Simulation summary

CHF₃ (space group P6₃, #173), at 8 GPa
functional: DFT (LDA)
remark: doubtful
hole effective mass (harmonic mean over directions): 6.144 m_e

Ba1 Lu1 Mn2 O6 (space group P4/mmm, #123)
functional: DFT-HSE06
computed energy gap: 0.00 eV

In1 Ni2 (space group Cmcm, #63), +3% uniaxial strain along [100]
functional: r2SCAN-L
mean density of states in a window of roughly ±0.2 eV centred on EF: 0.719 states/eV per atom

Bi1 I6 In1 Na2 (space group R3, #146), -1% biaxial strain in the (0001) plane
functional: DFT-HSE06
a-axis lattice constant: 8.036 Å
lattice constant c: 22.71 Å
calculated density: 4.437 g/cm^3
average nearest-neighbor distance ⟨dNN⟩: 3.147 Å
shortest In–neighbor distance in the first coordination shell: 3.402 Å
d_max from In to its first coordination shell: 3.492 Å

O12 W1 Y6 (space group R-3, #148), at 12 GPa
functional: DFT-HSE06
computed energy gap: 4.38 eV

chalcopyrite CuBSe₂ (space group I-42d, #122), at 12 GPa
functional: DFT-r2SCAN
atomic volume: 15.3 Å3/atom

Cu1 Ge1 Sn2 Sr1 (space group I4mm, #107)
functional: optB88-vdW
computed energy gap: 0.00 eV

B4 Cr3 W1 (space group Pc, #7)
functional: DFT-PBEsol
mean density of states in a window of roughly ±0.4 eV centred on EF: 0.578 states/eV per atom

Al3 S4 (space group Cmmm, #65)
functional: DFT-HSE06
mean density of states in a window of roughly ±0.2 eV centred on EF: 0.117 states/eV per atom

HfZr2TiO8 (space group C222), -1.5% biaxial strain in the (010) plane
functional: G0W0+BSE
binding energy E_bind of the lowest momentum-direct exciton: 0.675 eV
excitation energy of the lowest-lying bright excitonic state: 4.510 eV
refractive index at λ = 589 nm from the Bethe–Salpeter equation: 2.165

C₄H₅N₃O₂ (space group P1, #1), at 8 GPa
functional: rVV10
hole effective mass (harmonic mean over directions): 1.249 m_e

Al2 Ba1 O6 Sn1 (space group R-3, #148)
functional: DD-r2SCANH
computed smallest valence-to-conduction band gap at the same k-point: 7.198 eV

CaIn2BaCl6 (space group R3)
functional: DFT-HSE06
computed smallest valence-to-conduction band gap at the same k-point: 4.662 eV

Cs3AsO4 (space group Imm2)
functional: DFT-HSE06
computed smallest valence-to-conduction band gap at the same k-point: 4.924 eV

Pd1 Pt1 Si2 (space group R3m, #160)
functional: DFT-r2SCAN
mean density of states in a window of roughly ±0.2 eV centred on EF: 0.426 states/eV per atom
mean carrier speed at the Fermi energy: 4.771 10⁵ m/s

Cl1 O1 Sb1 (space group P4/nmm, #129), on the lattice of SbOBr
functional: HSE06+D3
computed energy gap: 2.78 eV